DFT results

Compound, Space group, Case, Theory, Remark, Result
Mo2N, I41/amd, W migration by the interstitial mechanism, HSE06 on r2SCAN geometries, "not checked against measurements; the host's order may not be its lowest; the perfect host can distort, which makes this less sure; a lower, rearranged form of the interstitial may be missing; a lower path may be missing; a hybrid on so coarse a k-mesh is unreliable in a metal", migration energy along [010] 0.80 eV
Ge, -, "vacancy–fluorine defect pair (V_Ge–F_i), at the measured lattice, charge +1, atom: F with 1 Ge at 1.84 Å, part of the defect", r2SCAN ΔSCF, "such values missed their lab check, which had only other elements; one k-point can split like atoms by about 0.3 eV; less sure, as charge may have moved towards the hole", F 1s core-level binding energy shift relative to interstitial F in charge state -1 2.23 eV; final-state relaxation contribution to the F 1s BE shift (reference: F interstitial at charge -1) 0.20 eV
W, "Im-3m, No. 229", "under uniaxial strain perpendicular to (111), in-plane lattice parameters fixed", RPBE, -, true tensile stress at 18% strain 42.2 GPa; true tensile stress at 21% strain 44.6 GPa; true tensile stress at 24% strain 46.4 GPa; true tensile stress at 27% strain 47.6 GPa; true tensile stress at 30% strain 48.2 GPa; true tensile stress at 33% strain 48.1 GPa
a-SiO2 slab with 4.1 surface OH per nm², -, "MoCl5 adsorbed on a full inhibitor layer of butyl(dimethylamino)dimethylsilane (bound by SiMe2(nBu)(NMe2) + H* → SiC6H15* + C2H7N; 2.1 per nm²), 1.45 nm² of surface per supercell", HSE06-D3(BJ)//r2SCAN+rVV10, not checked against measurements; one patch of a glass that a learned potential made; the slab has a lower form, molecular adsorption energy (negative if bound) -0.83 eV